DFT results

HSE06 ΔSCF on r2SCAN+rVV10 geometries gives a C atom (in C2H6AlO3; bonded to 2 H, O and Al) of the adsorbed product of the step O-AlMe2* + O3 → O-AlMe(CH2-OOOH)* (earlier: AlMe3 monomer binds at O-H and loses Me as CH4) on α-cristobalite SiO2(101) with 4.9 single silanols per nm² (coverage 0.61 per nm²) (remark: its lab check passed, but had no case like this; the product may have lower forms) a C 1s core-electron binding energy (CEBE) from the adsorbate-free substrate's vacuum level on a scale anchored to one measured line of 290.79 eV.

PBEsol ΔSCF on r2SCAN+rVV10 geometries predicts that a C atom (in C4H10AlO; bonded to 3 H and C; one of 2 alike) of reacted AlMe2(OiPr) (split into C4H10AlO (on Mo and O) and CH3 (on Mo)) on Mo(110), with half a layer of O in threefold hollows (2×1) (coverage 0.89 per nm²) (remark: its lab check passed, but had no case like this; other products may be lower; the hole is probably overscreened in this small cell) has a C 1s core-level binding energy relative to E<sub>F</sub> (calibrated against one experimental peak) of 285.11 eV.

r2SCAN ΔSCF on r2SCAN+rVV10 geometries predicts that a C atom (in C8H23HfN4; bonded to 3 H and N; one of 7 alike) of reacted Hf(NMe2)4 (split into C8H23HfN4 (on W) and H (on W)) on pristine W(110) (adsorption density 0.88 nm⁻²) (remark: its lab check passed, but had no case like this; other products may be lower) has a C 1s core-level binding energy relative to E<sub>F</sub> (calibrated against one experimental peak) of 285.59 eV.

r2SCAN ΔSCF on r2SCAN+rVV10 geometries gives a C atom (in C10H14IrO4; bonded to H and 2 C; one of 2 alike) of the adsorbed product of the step Si-H* + Ir(acac)3 → Si-Ir(acac)2* + Hacac on (2×1)-reconstructed Si(100) surface with each dimer atom capped by one H (adsorption density 0.85 nm⁻²) (remark: its lab check passed, but had no case like this; the product may have lower forms) a C 1s core-electron binding energy (CEBE) from the adsorbate-free substrate's vacuum level on a scale anchored to one measured line of 289.09 eV.

RPBE ΔSCF on r2SCAN+rVV10 geometries gives a C atom (bonded to 3 H and C; one of 2 alike) of intact adsorbed acetone on bare Cu(111) (coverage 1.14 per nm²) a C 1s core-level binding energy relative to E<sub>F</sub> (calibrated against one experimental peak) of 285.19 eV.

HSE06 ΔSCF on r2SCAN+rVV10 geometries predicts that a C atom (in C8H25N4Zr; bonded to 3 H and N; one of 8 alike) of reacted Zr(NMe2)4 (turned into C8H25N4Zr (with H from the slab, on Hf and O)) on non-crystalline HfO<sub>2</sub> carrying 6.7 OH per nm² of surface (adsorption density 0.84 nm⁻²) (remark: its lab check passed, but had no case like this; one small patch, and a learned potential made the glass; other products may be lower) has a C 1s core-electron binding energy (CEBE) from the adsorbate-free substrate's vacuum level on a scale anchored to one measured line of 290.46 eV.

r2SCAN ΔSCF on r2SCAN+rVV10 geometries gives a C atom (bonded to 3 H and Si; one of 3 alike) of gaseous hydroxytrimethylsilane (SiMe3(OH)) (one molecule in free space) a C 1s CEBE (vs. vacuum, calibrated to one measured line) of 289.89 eV, a C 1s core-level shift with respect to C bound to 4 H atoms in gaseous CH<sub>4</sub> of -0.96 eV, a C 1s binding-energy shift excluding final-state relaxation, relative to C coordinated to 4 H in gaseous CH<sub>4</sub> of -0.17 eV and an electronic relaxation part of the carbon 1s XPS shift, referenced to C attached to 4 H in CH<sub>4</sub> vapour of -0.79 eV.

PBEsol ΔSCF on r2SCAN+rVV10 geometries gives a C atom (in C14H17Ru; bonded to 3 H and C) of the adsorbed product of the step Ru(EtCp)2 → C14H17Ru* + H* (Ru(EtCp)2 dissociates at a C-H bond of an ethyl's CH3) on bare Ru(0001) (coverage 0.99 per nm²) (remark: its lab check passed, but had no case like this; the product may have lower forms; the hole is probably overscreened in this small cell; a charge-transfer final state, so the main line may lie higher) a C 1s core-level binding energy relative to E<sub>F</sub> (calibrated against one experimental peak) of 285.84 eV.

HSE06 ΔSCF on r2SCAN+rVV10 geometries predicts that a C atom (bonded to 3 H and C; one of 3 alike) of gaseous (3-aminopropyl)triethoxysilane (APTES) (one molecule in free space) has a C 1s CEBE (vs. vacuum, calibrated to one measured line) of 290.29 eV and a C 1s core-level shift with respect to C bound to 4 H atoms in gaseous CH<sub>4</sub> of -0.55 eV.

PBEsol ΔSCF on r2SCAN+rVV10 geometries predicts that a C atom (in C2H5; bonded to 2 H and C, and to Si of the surface) of reacted GaEt3 (split into C4H10Ga (on Co and Si) and C2H5 (on Si)) on Si-terminated bare CoSi<sub>2</sub>(111) surface (outermost trilayer Si-Co-Si) (adsorption density 0.91 nm⁻²) (remark: its lab check passed, but had no case like this; other products may be lower) has a C 1s core-level binding energy relative to E<sub>F</sub> (calibrated against one experimental peak) of 283.43 eV.

r2SCAN ΔSCF on r2SCAN+rVV10 geometries predicts that a C atom (bonded to 3 H and C; 2.7 Å above the adsorbate-free surface's top heavy atom) of intact adsorbed Ru(EtCp)2 on clean α-Al<sub>2</sub>O<sub>3</sub>(0001) (adsorption density 0.73 nm⁻²) (remark: its lab check passed, but had no case like this) has a C 1s core-electron binding energy (CEBE) from the adsorbate-free substrate's vacuum level on a scale anchored to one measured line of 290.68 eV.

PBEsol ΔSCF on r2SCAN+rVV10 geometries predicts that a C atom (bonded to 3 H and O) of intact adsorbed MeOH on bare Si0.5Ge0.5(100), with buckled dimers (p(2×2)) (coverage 0.82 per nm²) (remark: one random arrangement of the alloy; less sure, as electrons probably drifted into a level that the hole pulls down) has a C 1s core-electron binding energy (CEBE) from the adsorbate-free substrate's vacuum level on a scale anchored to one measured line of 291.85 eV.